## hexagonal copper germanide(10-10) (P6_3/mmc, No. 194)
the study of adsorption in HSE06 (starting from r²SCAN's structures) results
adsorption energy of S by HSE06: -0.67 eV